Computed values

Na2Si2O5 (Aem2)
functional: HSE06 hybrid DFT
theoretical smallest direct band-gap energy Eg,dir: 6.42 eV